DFT results

formula & system & method & remark & result \\
\hline
AlMe3 adsorbed on bare α-Al2O3(0001) & undissociated, 0.73 molecules/nm² & ωB97M-V//r²SCAN+rVV10 & not checked against measurements; at best metastable, as a reacted form is lower in r2SCAN+rVV10 & Ead with ½ E(Al2Me6) as the gas-phase reference -3.37 eV \\
amorphous HfO2 bearing 6.7 OH per nm², with adsorbed BH3 & undissociated, 0.84 molecules/nm² & r²SCAN+rVV10 & not checked against measurements; one small patch, and a learned potential made the glass & E(adsorbate/surface) − E(surface) − ½E(B2H6) -0.88 eV \\
AlMe3 adsorbed on α-cristobalite SiO2(101) with 4.9 Cl per nm² & undissociated, 0.61 molecules/nm² & rev-vdW-DF2//r²SCAN+rVV10 & not checked against measurements; at best metastable, as a reacted form is lower in r2SCAN+rVV10 & Ead with ½ E(Al2Me6) as the gas-phase reference 0.10 eV \\
AlCl3 adsorbate on Si(110) with a complete Si–H termination layer & undissociated, 0.80 molecules/nm² & RPBE-D3//r²SCAN+rVV10 & not checked against measurements & E(adsorbate/surface) − E(surface) − ½E(Al2Cl6) -0.05 eV \\
H-covered AlN(000-1) & reaction GaH(g) → GaH* (adsorption of a growth species), H on three top atoms in four, 1.00 nm² cell & RPBE//r²SCAN+rVV10 & not checked against measurements & adsorption energy (negative if bound) -0.80 eV \\
system of one NH3 molecule and an unsupported graphene layer with a benzene-like C6 unit cut out and each of the 6 rim atoms functionalized with one H & - & rev-vdW-DF2 on r²SCAN+rVV10 geometries & r2SCAN+rVV10 missed its lab check on the few such cases measured & adsorption energy at the physisorption minimum (negative for binding) -0.360 eV \\